Simulation summary

Formula, Space group, Method, Remark, Result
orthorhombic BaMgTaN3, "Cmcm, No. 63", r2SCAN, elastically unstable, elastic stiffness C44 60.9 GPa; elastic stiffness C55 -5.9 GPa; elastic stiffness C66 48.2 GPa
orthorhombic CaIrCu, "Imma, No. 74", r2SCAN, -, CIELAB lightness 80; CIE a* 2; color parameter b* 1; chroma C* 2
triclinic C7H3OClF2, "P-1, No. 2", r2SCAN+rVV10, -, n-type DOS effective mass 11 m0; conduction-band effective DOS at 300 K 9.6e+20 cm⁻³; CB1–CB2 separation 0.17 eV; hole eff. mass 3.6 m0; hole DOS effective mass 5.2 m0; 300 K effective density of valence-band states N_V 3e+20 cm⁻³
RbCdGeAs2, P-1, r2SCAN+rVV10, -, CBM effective mass 0.46 m0
monoclinic Sr2PdHfO6, "P21/c, No. 14", r2SCAN, -, NN Pd–O separation 1.99 Å; NN Hf–O separation 2.05 Å; NN Sr–O separation 2.55 Å
orthorhombic EuBiW2O9, "Pnma, No. 62", r2SCAN shifted to the HSE06 gap, -, refractive index extrapolated to infinite wavelength 2.06; optical permittivity ε_opt 4.23; refractive index at 589 nm 2.11; zero-frequency electronic birefringence Δn(0) 0.078; 589 nm birefringence 0.086; V-number 24
tetragonal Fe2NiSi, "I4/mmm, No. 139", r2SCAN, -, 3d-projected local density of states at the Fermi level per eV per iron atom 0.36; 3d-projected local density of states at the Fermi level per eV per nickel atom 0.25; 3p-projected local density of states at the Fermi level per eV per silicon atom 0.19
K2CdCrCl6, P21/c, r2SCAN+U+rVV10, -, EFG V_zz (Cr) -7.45 ×10²¹ V/m²; (V_xx − V_yy)/V_zz at the Cr site 0.09; size of the Cr NMR quadrupolar coupling C_Q 27.0 MHz; highest-frequency Cr NQR line 13.5 MHz
orthorhombic WMo2, "Fmmm, No. 69", r2SCAN, -, worst-axis resistivity scaling figure of merit ρ_0 × λ 8.56 ×10⁻¹⁶ Ω m²
tetragonal La2PdPt4Sb3, "P-4m2, No. 115", r2SCAN, -, volume-specific absorption cross-section σ_abs/V of a small sphere in H₂O (400–700 nm) 16 μm²/μm³; volume-specific absorption cross-section σ_abs/V of a small sphere in H₂O (700–1350 nm) 6.9 μm²/μm³
monoclinic RhCl4F6, "P21/c, No. 14", r2SCAN+rVV10, -, EFG V_zz (Rh) 19.5 ×10²¹ V/m²; (V_xx − V_yy)/V_zz at the Rh site 0.08
Rb2ZnBr4, P21/c, r2SCAN+rVV10, -, n-type DOS effective mass 0.37 m0; conduction-band effective DOS at 300 K 5.8e+18 cm⁻³; CB1–CB2 separation 0.73 eV; hole eff. mass 2.5 m0; hole DOS effective mass 3.9 m0; 300 K effective density of valence-band states N_V 1.9e+20 cm⁻³
Ba2RhPtGe, P4/nmm, r2SCAN, -, mean interband ε″ (800–2500 nm) 18
tetragonal La8CuMn7O24, "P4/mmm, No. 123", r2SCAN+U, -, magnetic moment per atom 0.7 μ_B/atom
rhombohedral SrPdAu2, "R-3m, No. 166", r2SCAN, -, computed E_g (with SOC) 0.00 eV
tetragonal CaYNiO4, "I4mm, No. 107", r2SCAN+U, -, formation energy from the elements -2.7 eV per atom